First-principles data

At the AM05 level, the (001) α-PbF2 surface [Pnma] (d_slab = 7.8 Å) shows a γ_surf of 0.24 J/m². At the GGA-PBE level, the (110) FeNi surface [P4/nmm] (d_slab = 7.0 Å) shows a γ_surf of 2.30 J/m². At the PET-OMat-S (machine-learned potential) level, the (10-10) 2H-GaSb surface (d_slab = 14.9 Å) shows a γ_surf of 0.38 J/m². According to GGA-PBE, the (11-20) W2CO surface [P3m1] (d_slab = 4.4 Å) (remark: doubtful: it includes the strain energy of another functional's geometry) has a γ_surf of 1.44 J/m². At the DFT-LDA level, the (100) surface of YAg2 [I4/mmm] (7.3 Å film) shows a γ_surf of 1.60 J/m². At the DFT-LDA level, the (001) surface of B20 NiSi [P213] (9.0 Å film) shows a γ_surf of 1.16 J/m². According to PET-OMat-S (machine-learned potential), the (110) NbP surface [I41md] (d_slab = 10.6 Å) has a γ_surf of 2.16 J/m². According to MACE-MPA-0 (machine-learned potential), the (100) Mo2AsP surface [Pmn21] (d_slab = 5.0 Å) has a γ_surf of 1.67 J/m². At the LAK level, the (110) LiSi2N3 surface [Cmc21] (d_slab = 13.8 Å) (remark: doubtful: it includes the strain energy of another functional's geometry) shows a γ_surf of 1.82 J/m². According to PBE+rVV10L, the (11-20) Sn3CGe2 surface [P3m1] (d_slab = 4.1 Å) (remark: doubtful: it includes the strain energy of another functional's geometry) has a γ_surf of 0.52 J/m². According to GGA-PBEsol, the (10-10) NiAs-type VP surface (d_slab = 10.7 Å) has a γ_surf of 1.91 J/m². According to r2SCAN+SOC, the (10-10) surface of LaPtIn [P-62m] (13.4 Å film) (remark: doubtful: it includes the strain energy of another functional's geometry) has a γ_surf of 1.18 J/m². According to DFT-LDA, the (110) CuCoCr surface [Imm2] (d_slab = 10.1 Å) (remark: doubtful: it includes the strain energy of another functional's geometry) has a γ_surf of 2.67 J/m². At the GGA-PBE level, the (11-20) TaTiC2 surface [R-3m] (d_slab = 7.7 Å) (remark: doubtful: it includes the strain energy of another functional's geometry) shows a γ_surf of 3.53 J/m². According to PET-MAD-S 1.6 (machine-learned potential), the (100) Ag surface [C2/m] (d_slab = 7.3 Å) has a γ_surf of 1.11 J/m². As measured, Ag (Fm-3m) has a mean surface energy of 1.14 J/m² (crystal-vapor). According to PET-MAD-S 1.6 (machine-learned potential), the (11-20) surface of InGaBi2 [R-3m] (6.4 Å film) has a γ_surf of 0.34 J/m². At the SevenNet-0 (machine-learned potential) level, the (100) surface of Ag2S [Cmcm] (6.9 Å film) shows a γ_surf of 0.23 J/m². At the PET-OMAD-S (machine-learned potential) level, the (10-10) PbS surface [P63mc] (d_slab = 14.2 Å) (remark: doubtful) shows a γ_surf of 0.34 J/m². At the GGA-PBEsol level, the (110) surface of zinc-blende ZnSe [F-43m] (10.0 Å film) shows a γ_surf of 0.42 J/m². Experimentally, it has a surface energy of 0.6 J/m² ((110) face, fracture energy, fracture experiments). According to GGA-PBE, the (110) double perovskite MoCaBa2O6 surface (d_slab = 6.0 Å) has a γ_surf of 0.78 J/m². According to MACE-MPA-0 (machine-learned potential), the (11-20) SnZnCTe surface [R3m] (d_slab = 7.6 Å) has a γ_surf of 0.28 J/m². At the PET-MAD-S 1.6 (machine-learned potential) level, the (100) WTiTe8 surface [P422] (d_slab = 19.3 Å) shows a γ_surf of 0.04 J/m². According to DFT-LDA, the (11-20) CuNi surface [P-6m2] (d_slab = 3.7 Å) (remark: doubtful: it includes the strain energy of another functional's geometry) has a γ_surf of 2.57 J/m². According to GGA-PBEsol, the (110) Cs3BrI2 surface [P4/mmm] (d_slab = 12.5 Å) has a γ_surf of 0.13 J/m².